First-principles data

At the PBEsol level, the (110) surface of CuInAl (Fmmm) (6.6 Å film) shows a surface energy per unit area of 0.97 J/m^2.

At the PBE level, the (010) surface plane of sinoite (Si₂N₂O) (8.3 Å thick film) shows a surface energy per unit area of 2.02 J/m^2.